DFT results

According to DFT-r2SCAN, MgRh6Ir (space group Fm-3m) has a field gradient Vzz (Mg) of 0.00 ×10²¹ V/m², a field gradient Vzz (Rh) of 3.63 ×10²¹ V/m², a field gradient's asymmetry (Rh) of 0.74 and a field gradient Vzz (Ir) of 0.00 ×10²¹ V/m².
According to DFT-r2SCAN, α-PbO2 (space group Pbcn) has a field gradient Vzz (Pb) of -6.98 ×10²¹ V/m², a field gradient's asymmetry (Pb) of 0.74, a field gradient Vzz (O) of -11.9 ×10²¹ V/m², a field gradient's asymmetry (O) of 0.49, a quadrupole coupling size (O) of 7.37 MHz and a highest NQR line (O) of 2.12 MHz.